Calculated properties

- non-crystalline Al2O3 carrying 7.2 OH per nm² of surface, surface Al atom (bonded to 4 O; 3.0 Å below the adsorbate-free surface's top heavy atom) beside reacted Hf(NEtMe)4 (turned into C12H33HfN4 (with H from the slab, on O)), coverage 0.45 per nm²: r2SCAN on r2SCAN+rVV10 geometries (remark: one small patch, and a learned potential made the glass; the surface is metastable, as it has a lower form; other products may be lower) Bader charge on Al in the ground state 2.48 e, Bader charge of Al with the core hole (hole charge included) 2.94 e